formula; space group; system; functional; d_min(C–O), q = -2 [Å]
HfZrO4; P-1; interstitial C, an ordered alloy; DD-RSH-CAM; 1.38